Q: What does r²SCAN give for MnPt5Cu4 in Pmma, no. 51?
A: The volume per atom is 14 Å3/atom.

Q: What does r²SCAN give for FeIrAl2 in Fm-3m, no. 225?
A: The shear modulus of elasticity is 108 GPa, the E is 272 GPa, the Poisson's ratio is 0.26, the ρ is 9.87 g/cc, the bulk modulus under hydrostatic loading is 186 GPa and the universal anisotropy index A^U is 0.31.

Task: estimate the HSE result for CsZnCl3 in C2/m.
Answer: calculated minimum direct band gap 6.05 eV and bandgap calculated with spin–orbit coupling (SOC) 6.04 eV

Q: What does r²SCAN give for Lu3TlN in Pm-3m?
A: The optical reflectivity R at 450 nm is 47 %, the optical reflectivity R at 550 nm is 51 %, the optical reflectivity R at 633 nm is 55 % and the optical reflectivity R at 650 nm is 55 %.

Q: What does r²SCAN+rVV10 give for C15H14F2N2O in P2_12_12, no. 18?
A: The conduction-band density-of-states effective mass is 2.8 m0, the N_c at 300 K is 1.2e+20 per cm³, the energy separation between the two lowest conduction bands is 0.00 eV, the effective hole mass is 8.4 m0, the valence-band density-of-states effective mass is 7.3 m0 and the 300 K effective density of valence-band states N_V is 5e+20 per cm³.

Q: What does r²SCAN+rVV10 give for MgSc5Se8 in F-43m, no. 216?
A: The volume-normalised absorption cross-section of a small spherical particle in water over 400–700 nm is 2.5 μm²/μm³ and the volume-normalised absorption cross-section of a small spherical particle in water over 700–1350 nm is 1.3 μm²/μm³.

Q: What does r²SCAN give for NaZn(CO3)(OH) in Pc, no. 7?
A: The shear modulus of elasticity is 20.8 GPa, the E is 55.7 GPa, the Poisson's ratio is 0.34, the ρ is 3.28 g/cc, the bulk modulus under hydrostatic loading is 57.8 GPa and the universal anisotropy index A^U is 0.94.

Q: What does r²SCAN+rVV10 give for Rb4YI7 in C2/m?
A: The closest Y–I contact distance is 2.99 angstrom and the closest Rb–I contact distance is 3.50 angstrom.